DFT results

Calculations on Be4SeS3 (space group Amm2, No. 38) with HSE yield a density of 2.799 g/cm³, a mean distance to the nearest neighbour of 2.107 Å, a lattice constant a of 3.500 Å, a lattice constant b of 8.393 Å, a lattice constant c of 8.532 Å and a mean distance from S to its 4 nearest neighbours of 2.115 Å.